First-principles data

When tetragonal Cs2NiBrCl6 (I4/mmm, No. 139) is calculated with r²SCAN+U+rVV10, the formation energy per atom is -1.23 eV/atom.